crystal, space group, system, functional, remark, result
GeSi₃C₃Sn, No. 156, "Ga incorporated on the Si sublattice (next to 1 C), site fraction 1/12", DFT-PBE, -, DOS within ~0.4 eV of EF 0.131 states/eV per atom
InCr₂(110) slab, No. 139, film thickness 10.6 Å, r2SCAN+rVV10, -, DOS within ~0.2 eV of EF 0.862 states/eV per atom
SnGe₂N₄, No. 74, -, DFT-PBEsol, doubtful, ΔHf 0.04 eV per atom
Ge₅SiAsP₅, No. 8, "two-dimensional structure, 2-layer", r2SCAN+D3(BJ), doubtful, E_vac − E_CBM 4.21 eV
ordered SrZr₀.₅Ti₀.₅O₃(100) slab, No. 87, film thickness 11.2 Å, B3LYP, -, computed band gap Eg 4.90 eV
NbS, No. 187, -, DFT (r2SCAN), -, ΔHf -1.08 eV per atom
MnAuZn2, P4/mmm, "(110) surface, 3.9 Å film", DFT (LDA), -, DOS within ~0.2 eV of EF 0.648 states/eV per atom; electron spin polarization in an energy window around EF -55.39 %; largest local magnetic moment (spin contribution) 3.675 μ_B
TiHf₂SnO₈, No. 156, -, hybrid DFT (HSE06), -, computed band gap Eg 5.41 eV
ordered Mg₀.₅Zn₀.₅O(110) slab, No. 123, film thickness 4.2 Å, PET-OMAD-S (machine-learned potential), -, E_surf 0.82 J/m2
ScTaGe2Te2, P4mm, "neutral Te-on-Ge antisite, 24-atom cell, from the pure elements", DFT-PBEsol, -, defect formation energy 0.77 eV
ordered Hf₀.₂₅Zr₀.₂₅Ti₀.₅N, No. 65, "W incorporated on the Hf sublattice, site fraction 1/4", MACE-MPA-0 (machine-learned potential), -, substitution energy E_sub 3.23 eV
ordered Ge₀.₅Si₀.₅O₂, No. 20, -, HSE06@PBE, -, computed widest band gap in the vicinity of the Fermi level 6.317 eV; computed E_gap (HOMO-LUMO) 6.317 eV